the reaction IrF* + H* → Ir* + HF* on Ir(211) | harmonic transition-state theory on RPBE//rev-vdW-DF2 (remark: the saddle is only one stage's, and another may be higher; DFT didn't follow the whole path) | log10 of the forward rate constant in s⁻¹ (200 °C, per site at unit coverages) -2.2 | log10 of the forward rate constant in s⁻¹ (300 °C, per site at unit coverages) 0.4 | log10 of the forward rate constant in s⁻¹ (400 °C, per site at unit coverages) 2.2 | log10 of the backward rate constant in s⁻¹ (300 °C, per site at unit coverages) 10.8
gas-phase ligand exchange GeCl4 + Al(N(CH3)2)3 → GeCl3N(CH3)2 + Al(N(CH3)2)2Cl | r2SCAN-D4//ωB97X-D3(BJ) (remark: not checked against measurements) | activation enthalpy at 298 K (from separated reactants, singlet path) -1.2 kJ/mol
the reaction SiCl4* → SiCl3* + Cl* on Mo(111) | optB88-vdW//rev-vdW-DF2 (remark: the same calculation in rev-vdW-DF2 missed its lab check; it probably has a faster way to split; no saddle, as the path falls straight to the products; a reactant or product has no intact minimum; further bonds break past the saddle) | energy of the proposed path's top relative to the gas-phase reactant -2.87 eV
gas-phase reaction Sr(Me-amd)2 → Sr(Me-amd) + Me-amd, Me-amd: N,N'-dimethylacetamidinato | ωB97M-V//PBE0-D3(BJ) (remark: not checked against measurements) | bond dissociation enthalpy at 298 K 400.4 kJ/mol | Gibbs energy of reaction at 298 K and 1 bar 343 kJ/mol | Gibbs energy of reaction at 500 K and 1 bar 302 kJ/mol | Gibbs energy of reaction at 700 K and 1 bar 261 kJ/mol
monoclinic (P21/c) Hf0.5Zr0.5O2 with La on 3.12% of the cation sites, Sc on 3.12% of the cation sites and compensating vacancies on 1.56% of the O sites, stress-free, one quasi-random Hf15Zr15LaScO63 cell | r2SCAN+rVV10 | mean Born effective charge of La 4.32 e | mean Born effective charge of Hf 5.17 e | mean Born effective charge of Zr 5.22 e | mean Born effective charge of Sc 4.00 e | mean Born effective charge of O -2.61 e
gas-phase reaction AsF3 + NH3 → AsF2(NH2) + HF | PBE0-D3(BJ) (remark: not checked against measurements) | reaction enthalpy at 298 K 39.7 kJ/mol | reaction entropy at 298 K and 1 bar 9 J/(mol K)
H$_3$PO$_4$-mediated B–O bond hydrolysis in B(OH)$_2$–OB(OH)$_2$ (B$_2$O$_3$ cluster model) in water, 3 additional explicit water molecules, 1 M etchant, associative mechanism | ωB97M-V/SMD//B3LYP-D4 (remark: this method missed its lab check) | electronic energy of the reactant complex relative to the separated reactants -44.1 kJ/mol | electronic energy of the first transition state relative to the separated reactants (B-O forms) -17.9 kJ/mol | electronic energy of the intermediate relative to the separated reactants (adduct) -36.4 kJ/mol | electronic energy of the second transition state relative to the separated reactants (B-O breaks and 2 H transfers) -2.7 kJ/mol | electronic energy of the product complex relative to the separated reactants -49.3 kJ/mol
gas-phase dissociation AlCl3(PH3)⁺ (in loosely held pieces) → AlCl2(PH3)⁺ + Cl | ωB97M-V//ωB97X-D3(BJ) (remark: not checked against measurements; DFT may falsely share the charge between the ion's pieces) | dissociation energy at 0 K 1.55 eV
gas-phase dissociation CoCp(CNMe)⁻ → CoCp⁻ + CNMe, CNMe: methyl isocyanide | ωB97M-V//ωB97X-D3(BJ) (remark: not checked against measurements; spin-contaminated; a structure keeps a stray imaginary mode) | dissociation energy at 0 K 1.64 eV
the gas-phase protolysis Ni(CH2CHCH2)Cp + HCOOH → Ni(HCOO)Cp + CH3CHCH2 | r2SCAN-D4//ωB97X-D3(BJ) (remark: the same calculation in ωB97M-V missed its lab check on activation energies; spin-contaminated; part of the path wasn't followed, so the barrier may be higher) | activation enthalpy at 298 K (from separated reactants, singlet path) 48.5 kJ/mol
amorphous In-Ga-Zn-O (In:Ga:Zn = 2:1:1), Ga atom (neighbours O at 1.84, 1.86, 1.87 and 1.89 Å; nearest metal In at 3.06 Å; 2.47 Å from the defect) at interstitial H (charge 0; as H on metal; nearest metals In at 1.9 Å, Ga at 2.5 Å, In at 3.0 Å, Zn at 3.2 Å and In at 3.3 Å) | HSE06 on r2SCAN geometries (remark: a learned potential made the glass; the structure isn't a minimum in HSE06; this form is never the stable one in HSE06) | net s spin on the atom (in its PAW sphere) -0.002 electrons | net p spin on the atom (in its PAW sphere) -0.004 electrons | net d spin on the atom (in its PAW sphere) 0.001 electrons
amorphous In-Ga-Zn-O (In:Ga:Zn = 3:1:2), O atom (bonded to 2 In and 1 Ga at 1.84 to 2.18 Å), defect-free quenched configuration #2 | r2SCAN with semicore states (remark: such values missed their lab check; a learned potential made the glass) | quadrupole coupling C_Q of ¹⁷O 4.49 MHz